{"formula": "Rb2HfTe2F", "sg": "#164", "xc": "r2SCAN+rVV10", "formation energy per atom [eV atom⁻¹]": -1.7}
{"formula": "Li2CuBi", "sg": "#216", "xc": "DFT-r2SCAN", "formation energy per atom [eV atom⁻¹]": -0.3}
{"formula": "Sc2C", "sg": "#166", "xc": "DFT-r2SCAN", "formation energy per atom [eV atom⁻¹]": -0.6}
{"formula": "B1 HoS", "xc": "DFT-r2SCAN", "formation energy per atom [eV atom⁻¹]": -2.2}
{"formula": "YTa2O5N", "sg": "#33", "xc": "HSEsol", "formation energy per atom [eV atom⁻¹]": -3.0}
{"formula": "SiB2S3", "sg": "R-3", "xc": "DFT-r2SCAN", "formation energy per atom [eV atom⁻¹]": -0.5}
{"formula": "NaSbSe2", "sg": "#151", "xc": "r2SCAN+rVV10", "formation energy per atom [eV atom⁻¹]": -0.7}
{"formula": "Ca2LaBiTe2", "sg": "#164", "xc": "rev-vdW-DF2", "formation energy per atom [eV atom⁻¹]": -1.4}